DFT results

The band of the Al-F stretch of F bonded to Al (3 modes per cell) on AlN(0001), with three F for every four top Al atoms (1.0 nm² cell) was studied in rev-vdW-DF2 (remark: not checked against measurements; the slab has an unscreened polarization field), where its infrared intensity (per cell, field normal to the surface) equals 140 km/mol. Within ωB97M-V//ωB97X-D3(BJ), gaseous SiFI3 (name: fluorotriiodosilane) is found to have a I 5p share of the orbital emptied by vertical ionization of 100 % and a root-mean-square radius of the orbital emptied by vertical ionization of 2.7 Å. Within ωB97X-D3(BJ), gaseous Pd(acac)⁻ (singlet, anion of: (acetylacetonato)palladium) is found to have a zero-point energy of 3.014 eV. Within rev-vdW-DF2, the band of the symmetric Si-Cl stretch of Cl bonded to Si (mixed with the skeletal bend at Si bonded to C, two Cl and O; one mode per cell) at the reacting site after the step O-H* + Si(nPr)Cl3 → O-Si(nPr)Cl2* + HCl on OH-terminated α-cristobalite SiO2(101) with 4.9 single Si-OH groups per nm² (lateral cell size 1.6 nm²) (remark: such values missed their lab check in r2SCAN+rVV10; the product may have lower forms) is found to have a harmonic wavenumber of 483 cm-1. Within rev-vdW-DF2, the Ta(CH3O)_ads → Ta_ads + CH3O_ads step on the Si-terminated TaSi2(10-12) surface (remark: the saddle has no imaginary mode on a rigid slab; the barrier may be too low, as DFT didn't follow the whole path) is found to have a Ta-O distance in the transition state (breaking bond) of 3.11 Å, a net Bader charge on the adsorbate in the transition state of -0.35 e and a zero-point correction to the forward barrier of -0.01 eV. Within scalar-relativistic r2SCAN, a free pair of neutral silicon and indium atoms (most stable electronic state found) is found to have a highest occupied orbital energy (1.2 Å apart) of -5.85 eV, a highest occupied orbital energy (1.3 Å apart) of -5.68 eV, a highest occupied orbital energy (1.4 Å apart) of -5.53 eV, a highest occupied orbital energy (1.5 Å apart) of -5.37 eV, a highest occupied orbital energy (1.6 Å apart) of -5.21 eV and a highest occupied orbital energy (1.8 Å apart) of -4.89 eV. [Al(H2O)6]^3+ + C7H5O2^- <=> [Al(C7H5O2)(H2O)5]^2+ + H2O (aqueous) (ligand, in any protonation state: benzoate) was studied in ωB97M-V/SMD//B3LYP-D4 with 12 explicit outer waters (remark: this method missed its lab check; the method's mean absolute error on like measurements is 1.8 log units), where its log10 of the binding constant at 25 °C equals 3.7 and its standard Gibbs energy of reaction at 25 °C equals -21.0 kJ/mol. Within detailed balance with unit sticking on optB88-vdW//rev-vdW-DF2, SiBr3CH3(ads) on hex. MoSi2(10-11) (Si-term.) (remark: the same calculation in rev-vdW-DF2 missed its lab check on binding energies) is found to have a log10 of the desorption rate constant in s⁻¹ (200 °C) of 10.4, a log10 of the desorption rate constant in s⁻¹ (300 °C) of 11.4 and a log10 of the desorption rate constant in s⁻¹ (400 °C) of 12.1. Within BEEF-vdW on rescaled rev-vdW-DF2 geometries, a substitutional copper impurity on a host site 0.7 Å below the stepped (211) face of rhodium (remark: the same calculation in rev-vdW-DF2 missed its lab check on pure metals) is found to have a substitution energy (Cu taken from solid Cu, Rh returned to solid Rh) of -0.10 eV and a segregation energy (from the like site 4.5 Å deep, negative if this site is favored) of -0.46 eV. The initial uptake of (cyclopentadienyl)tris(dimethylamido)hafnium after the inhibitor isopropanol (100 Pa; a full layer wherever it stays) on bare W(110) versus amorphous SiO2 with 4.1 OH per nm² (precursor at 10 Pa) was studied in transition-state theory on rev-vdW-DF2//r2SCAN+rVV10 (no better than guessing on published processes) (remark: this method missed its lab check on sticking probabilities; first steps on ideal surfaces, not a film's selectivity; one patch of a glass that a learned potential made; the slab has a lower form; this approach missed its lab check on selectivity; uptake on SiO2 is rough; uptake on W(110) is rough), where its log10 of the uptake rate on W(110) over that on SiO2 (150 °C) equals -26.4, its log10 of the uptake rate on W(110) over that on SiO2 (250 °C) equals -23.5 and its log10 of the uptake rate on W(110) over that on SiO2 (350 °C) equals -21.4. An O atom (bonded to 1 In and 2 Ga at 1.82 to 2.10 Å) in amorphous In-Ga mixed oxide with a molar In-to-Ga ratio of 1:5 (pristine, quenched model 1) was studied in LAK on r2SCAN geometries (remark: such values missed their lab check; a learned potential made the glass), where its quadrupole coupling C_Q of ¹⁷O equals 4.47 MHz. Hf0.5Zr0.5O2 (polar orthorhombic Pca2₁) doped with Mg on 3.12% of the cation sublattice and charge-balanced by vacancies on 1.56% of O sites (polar-phase (111) in-plane lattice, ε∥ = +3%, this phase in its lowest-energy epitaxial orientation, single quasirandom Zr16Hf15MgO63 supercell) was studied in r2SCAN+rVV10, where its effective coordination number of Mg equals 5.2, its mean bond length of Mg equals 2.121 Å, its effective coordination number of Hf equals 6.5, its mean bond length of Hf equals 2.138 Å, its effective coordination number of Zr equals 6.4 and its mean bond length of Zr equals 2.151 Å. Within transition-state theory on r2SCAN+rVV10, (cyclopentadienyl)tris(dimethylamido)hafnium adsorbed on a full inhibitor layer of pyridine (bound by pyridine → C5H4N* + ½ H2; 4.7 per nm²) on bare (110) face of tungsten (10 Pa gas pressure, 1.48 nm² cell) (remark: not checked against measurements; with estimated vibrations) is found to have a log10 of the equilibrium fractional coverage by the intact molecule, ignoring reactions (250 °C) of -9.3. rock-salt MgO with 2 Be for Mg in 16 formula units (one quasi-random cell, (001) film at 0% biaxial strain, space group Cm, pseudocubic axes a ≤ b) was studied in PBEsol on r2SCAN+rVV10 geometries (remark: not checked against measurements), where its mean Born effective charge of Be along a equals 1.93 e, its mean Born effective charge of Be along b equals 1.98 e, its mean Born effective charge of Be along c equals 1.93 e, its mean Born effective charge of Mg along a equals 1.97 e, its mean Born effective charge of Mg along b equals 1.96 e and its mean Born effective charge of Mg along c equals 1.97 e. A Si atom (bonded to 4 O at 1.56 to 1.73 Å; 4.8 Å into the amorphous Al2SiO5 from the interface at the N face (000-1) of GaN) in a stack of Al2SiO5/GaN(0001) was studied in r2SCAN ΔSCF on HSE06 geometries (remark: atoms' shifts narrowly missed their lab check; one small model of the interface; the frozen core made Si's shifts 12% too large in test molecules), where its core-level Si 2p binding-energy shift (relative to the mean line inside the amorphous Al2SiO5) equals -0.12 eV. The reaction [C4H9S]* + Ru(tmm)(CO)3 → [C4H9S]Ru(tmm)(CO)2* + CO (Ru(tmm)(CO)3 = tricarbonyl(trimethylenemethane)ruthenium) at a full inhibitor layer of butanethiol (bound by BuSH + OH* → C4H9S* + H2O; 2.7 per nm²), less one molecule per cell, on amorphous TiO2 film surface with an areal OH density of 4.1/nm² (10 Pa gas pressure, 1.46 nm² cell) was studied in transition-state theory on HSE06-D3(BJ)//r2SCAN+rVV10 (remark: not checked against measurements; from a constrained structure, not a true saddle; one patch of a glass that a learned potential made; with estimated vibrations), where its log10 of the net rate per site in s⁻¹, ignoring competing reactions (150 °C) equals -4.9, its log10 of the net rate per site in s⁻¹, ignoring competing reactions (250 °C) equals -4.1 and its log10 of the net rate per site in s⁻¹, ignoring competing reactions (350 °C) equals -3.5. A surface In atom (bonded to 5 O; 3.6 Å below the adsorbate-free surface's top heavy atom) beside reacted (3-dimethylaminopropyl)dimethylindium (split into C6H15InN (on O) and CH3 (on In)) on bare amorphous InGaZnO4 (coverage 0.86 per nm²) was studied in PBEsol ΔSCF on r2SCAN+rVV10 geometries (remark: its lab check passed, but had no case like this; one small patch, and a learned potential made the glass; its calibration, in a metal, may not carry over; other products may be lower), where its core-level In 3d5/2 binding energy (from the vacuum level of the adsorbate-free surface, calibrated to one measured line) equals 450.18 eV. The B_{i} defect in hafnon (hafnium orthosilicate) (ground-state configuration along the migration path) was studied in r2SCAN (remark: not checked against measurements), where its relaxation volume (charge +3, Fermi level at the valence band top) equals 5.3 Å³ and its relaxation volume (charge +3, Fermi level at the conduction band bottom) equals 17.2 Å³. Within r2SCAN+rVV10//rev-vdW-DF2, the reaction 9/13 Al3Ta(s) + Al(CH3)3(g) → 10/13 Al4C3(s) + 9/13 TaC(s) + 9/2 H2(g) (remark: this method missed its lab check, putting depositions too far uphill) is found to have an electronic reaction energy of 0.10 eV, a reaction free energy with each gas at 1 bar (200 °C) of -2.12 eV, a reaction free energy with each gas at 1 bar (300 °C) of -2.41 eV and a reaction free energy with each gas at 1 bar (400 °C) of -2.71 eV. Within harmonic transition-state theory on r2SCAN+rVV10//rev-vdW-DF2, the surface step CH3CH2C(O)CHCHCHCH* + O* → CH3CH2C(O)CCHCHCH* + OH* on the (0001) face of cobalt (remark: the same calculation in rev-vdW-DF2 missed its lab check on barriers; its magnetic state may differ from rev-vdW-DF2's) is found to have a log10 of the forward rate constant in s⁻¹ (200 °C, per site at unit coverages) of -1.0, a log10 of the forward rate constant in s⁻¹ (300 °C, per site at unit coverages) of 1.5, a log10 of the forward rate constant in s⁻¹ (400 °C, per site at unit coverages) of 3.3 and a log10 of the backward rate constant in s⁻¹ (300 °C, per site at unit coverages) of 0.5. The Si_{Hf} defect in ordered Hf0.5Zr0.5O2 in Pc, no. 7 (polar orthorhombic phase, Hf and Zr in alternate (001) planes, charge +1, spin 1/2, about C1 symmetry, nucleus: Zr with 7 O at 2.03 to 2.27 Å, 3.73 Å from the atom with the most spin) was studied in HSE06, where its quadrupole coupling eQVzz/h of ⁹¹Zr equals -28.4 MHz, its field-gradient asymmetry η equals 0.83, its net spin on the atom (in its Voronoi cell) equals -0.001 electrons and its net d spin on the atom (in its PAW sphere) equals -0.001 electrons. Within HSE06, the N_{O} defect in monoclinic hafnia (charge +2, spin 1/2, on the O site with 3 Hf at a mean 2.08 Å, about C1 symmetry, nucleus: O with 3 Hf at 2.05 to 2.11 Å, 2.71 Å from the atom with the most spin) is found to have a net p spin on the atom (in its PAW sphere) of 0.023 electrons. Within harmonic transition-state theory on RPBE//rev-vdW-DF2, the dissociation step *CH3NC(CH3)(O)NCH3 → *CH3NC(CH3)O + *CH3N on the (111) facet of Ni is found to have a log10 of the forward rate constant in s⁻¹ (200 °C) of 11.1, a log10 of the forward rate constant in s⁻¹ (300 °C) of 11.5, a log10 of the forward rate constant in s⁻¹ (400 °C) of 11.8 and a log10 of the backward rate constant in s⁻¹ (300 °C, per site at unit coverages) of -9.8. Within r2SCAN+rVV10, ZB AlN containing 33.3% calcium and 16.7% vanadium (cation basis) (fully relaxed, single Al24Ca16V8N48 SQS) is found to have a volume per cation site of 25.20 Å³. the gas-phase dissociative ionization e⁻ + Sn(SiCl3)Cl3 → Sn(SiCl3)Cl2 + Cl⁺ + 2 e⁻ was studied in B2GP-PLYP-D3(BJ)//ωB97X-D3(BJ) (remark: not checked against measurements), where its thermochemical threshold energy at 0 K equals 16.46 eV. Bis(tert-butylimido)bis(dimethylamido)molybdenum adsorbed on a full inhibitor layer of acetic acid (bound by AcOH → C2H3O2* + ½ H2; 5.6 per nm²) on clean TiN(100) (lateral cell area: 1.78 nm²) was studied in rev-vdW-DF2//r2SCAN+rVV10 (remark: not checked against measurements; its electronic state is in doubt), where its molecular adsorption energy (negative if bound) equals -0.48 eV. Within r2SCAN+rVV10 + transition-state theory with a kT/h prefactor, a Si dangling bond (backed by two Si and one Ge) near the interface of HfO2/SiO2 on Si0.5Ge0.5(001) strained to Si (0.5 Å into the Si0.5Ge0.5 from interface 1, the upper (001) face of Si0.5Ge0.5 against SiO2, total charge 0, reaction: Si• + H2 → Si-H + H) (remark: one path at one site in one model; the bonds that change differ from those named; the released atom ends up bonded, not free; the same calculation in HSE06 missed its lab check) is found to have a log10 of the zero-point-corrected forward rate per second (at 125 °C) of -3.6, a log10 of the zero-point-corrected forward rate per second (at 400 °C) of 3.4, a log10 of the zero-point-corrected reverse rate per second (at 125 °C) of -0.6 and a log10 of the zero-point-corrected reverse rate per second (at 400 °C) of 5.1. Within a collision-limit estimate on PBE0-D3(BJ), the gas-phase reaction InCl3 → InCl2 + Cl (remark: not checked against measurements) is found to have a log10 of an upper bound on the high-pressure rate constant in s⁻¹ (200 °C) of -21.6, a log10 of an upper bound on the high-pressure rate constant in s⁻¹ (300 °C) of -14.8 and a log10 of an upper bound on the high-pressure rate constant in s⁻¹ (400 °C) of -10.0. The Be_{B} defect in c-boron nitride (q = -1) was studied in PBEsol, where its distance from Be to N (the 4 nearest N) equals 1.64 Å and its stretching force constant between Be and N (the 4 nearest N) equals 9.8 eV/Å². the gas-phase reaction SiMe2(OMe)2 → SiHMe2(OMe) + HCHO was studied in transition-state theory on r2SCAN-D4//PBE0-D3(BJ) (remark: not checked against measurements), where its log10 of the high-pressure rate constant in s⁻¹ (200 °C) equals -18.7, its log10 of the high-pressure rate constant in s⁻¹ (300 °C) equals -13.2 and its log10 of the high-pressure rate constant in s⁻¹ (400 °C) equals -9.3. the reaction HCOOH* → HCOO* + H* on Mo(110) precovered with 1.7 PhEt per nm² (1.75 nm² cell, PhEt: ethylbenzene) was studied in r2SCAN+rVV10//rev-vdW-DF2 (remark: not checked against measurements; the search may have missed a lower arrangement of the layer), where its reaction energy (each species adsorbed separately) equals -1.34 eV. Ga_{Si}-B_{Si} in silicon (charge -1, spin 1/2, about C3v symmetry, nucleus: Si with 1 B at 2.05 Å and 3 Si at 2.39 to 2.40 Å, 2.05 Å from the atom with the most spin, mean of 3 alike) was studied in r2SCAN on HSE06 geometries (remark: probably depends on the cell's size; rough, as it's sensitive to the k-mesh; the isotropic part lacks core polarization), where its isotropic ²⁹Si hyperfine coupling a equals 5.94 MHz and its axial ²⁹Si hyperfine coupling b (A∥ = a + 2b) equals -1.33 MHz.